Calculated properties

monoclinic ZrTi₃N₄ (space group C2/m), +3% biaxial strain parallel to (010) by MACE-MPA-0 (machine-learned potential) => energy relative to the unstrained cell 23.53 meV/atom, mean in-plane stress, positive in tension 11.77 GPa